Computed values

At the PBEsol level, hcp elemental thallium shows a D(E) averaged from about 0.2 eV below to about 0.2 eV above EF of 0.448 states/eV per atom and an average Fermi velocity of 10.54 10⁵ m/s.